Calculated properties

r²SCAN+rVV10 run on AsSbSe₂Te (R3m, no. 160) finished: 5s orbital population per Sb atom (occupied states) = 1.9, band center ε_5s − E_VBM of occupied Sb states = -8.71 eV, 5p orbital population per Sb atom (occupied states) = 2.5, 4s orbital population per As atom (occupied states) = 1.9, band center ε_4s − E_VBM of occupied As states = -10.76 eV, 4p orbital population per As atom (occupied states) = 2.9
r2SCAN run on V2CuAl3 (P63/mmc) finished: 3d orbital population per V atom (occupied states) = 3.9, band center ε_3d − E_VBM of occupied V states = -1.42 eV, 3d orbital population per Cu atom (occupied states) = 9.7, band center ε_3d − E_VBM of occupied Cu states = -4.08 eV, 3p orbital population per Al atom (occupied states) = 2.6, band center ε_3p − E_VBM of occupied Al states = -3.87 eV
r²SCAN+U run on Mg(VO)2(PO4)2 (C2/m) finished: 3d orbital population per V atom (occupied states) = 3.0, band center ε_3d − E_VBM of occupied V states = -3.62 eV, 3p orbital population per P atom (occupied states) = 1.0, band center ε_3p − E_VBM of occupied P states = -6.54 eV, 2p orbital population per O atom (occupied states) = 5.0, band center ε_2p − E_VBM of occupied O states = -4.22 eV
r2SCAN run on AuC₂LaO₆ (C2/c, no. 15) finished: 5d orbital population per La atom (occupied states) = 1.0, band center ε_5d − E_VBM of occupied La states = -4.45 eV, 4f orbital population per La atom (occupied states) = 0.2, band center ε_4f − E_VBM of occupied La states = -2.97 eV, 5d orbital population per Au atom (occupied states) = 9.5, band center ε_5d − E_VBM of occupied Au states = -1.16 eV
r2SCAN run on Th2Au (I4/mcm) finished: 6d orbital population per Th atom (occupied states) = 3.0, centre of gravity of the occupied Th 6d states with respect to the Fermi energy = -1.60 eV, 5f orbital population per Th atom (occupied states) = 0.4, centre of gravity of the occupied Th 5f states with respect to the Fermi energy = -1.26 eV, 5d orbital population per Au atom (occupied states) = 9.4, centre of gravity of the occupied Au 5d states with respect to the Fermi energy = -5.36 eV
r2SCAN run on AgCu₇ (P4/mmm, no. 123) finished: 3d orbital population per Cu atom (occupied states) = 9.8, centre of gravity of the occupied Cu 3d states with respect to the Fermi energy = -2.89 eV, 4d orbital population per Ag atom (occupied states) = 9.8, centre of gravity of the occupied Ag 4d states with respect to the Fermi energy = -5.51 eV
r²SCAN+U run on Br₅NaU (C2/c, no. 15) finished: 6d orbital population per U atom (occupied states) = 2.2, 5f orbital population per U atom (occupied states) = 2.8, band center ε_5f − E_VBM of occupied U states = -0.55 eV, 4p orbital population per Br atom (occupied states) = 5.3, band center ε_4p − E_VBM of occupied Br states = -1.64 eV
r2SCAN run on CaO₈SnV₂ (C2/m, no. 12) finished: 5s orbital population per Sn atom (occupied states) = 0.6, band center ε_5s − E_VBM of occupied Sn states = -6.38 eV, 5p orbital population per Sn atom (occupied states) = 0.8, band center ε_5p − E_VBM of occupied Sn states = -4.08 eV, 3d orbital population per V atom (occupied states) = 2.9, band center ε_3d − E_VBM of occupied V states = -2.93 eV
r²SCAN+rVV10 run on Mg2GeI6 (P-31m) finished: 4s orbital population per Ge atom (occupied states) = 2.0, band center ε_4s − E_VBM of occupied Ge states = -6.41 eV, 4p orbital population per Ge atom (occupied states) = 1.9, 5p orbital population per I atom (occupied states) = 5.5, band center ε_5p − E_VBM of occupied I states = -2.10 eV
r2SCAN run on Au₅CuGa₂ (Pbam, no. 55) finished: 4p orbital population per Ga atom (occupied states) = 2.4, centre of gravity of the occupied Ga 4p states with respect to the Fermi energy = -4.15 eV
r²SCAN+rVV10 run on Fr2ReI6 (Fm-3m) finished: 5d orbital population per Re atom (occupied states) = 5.6, band center ε_5d − E_VBM of occupied Re states = -2.58 eV, 5p orbital population per I atom (occupied states) = 5.4, band center ε_5p − E_VBM of occupied I states = -1.60 eV
r2SCAN run on In3GaN4 (Cm) finished: 5s orbital population per In atom (occupied states) = 0.8, band center ε_5s − E_VBM of occupied In states = -5.75 eV, 5p orbital population per In atom (occupied states) = 1.0, band center ε_5p − E_VBM of occupied In states = -3.13 eV, 4s orbital population per Ga atom (occupied states) = 0.8, band center ε_4s − E_VBM of occupied Ga states = -6.99 eV
r²SCAN+rVV10 run on BaSc₂Te₄ (Cmcm, no. 63) finished: 5p orbital population per Te atom (occupied states) = 4.9, band center ε_5p − E_VBM of occupied Te states = -2.31 eV
r²SCAN+rVV10 run on C7H15ClN2O (P21) finished: 2p orbital population per N atom (occupied states) = 3.0, band center ε_2p − E_VBM of occupied N states = -3.73 eV, 3p orbital population per Cl atom (occupied states) = 5.7, band center ε_3p − E_VBM of occupied Cl states = -0.23 eV
r2SCAN run on LiV3O8 (P21/m) finished: 3d orbital population per V atom (occupied states) = 2.9, band center ε_3d − E_VBM of occupied V states = -3.30 eV, 2p orbital population per O atom (occupied states) = 4.7, band center ε_2p − E_VBM of occupied O states = -2.37 eV
r2SCAN run on AgAu₂Cu (P4/mmm, no. 123) finished: 3d orbital population per Cu atom (occupied states) = 9.8, centre of gravity of the occupied Cu 3d states with respect to the Fermi energy = -2.52 eV, 4d orbital population per Ag atom (occupied states) = 9.9, centre of gravity of the occupied Ag 4d states with respect to the Fermi energy = -4.65 eV, 5d orbital population per Au atom (occupied states) = 9.8, centre of gravity of the occupied Au 5d states with respect to the Fermi energy = -4.63 eV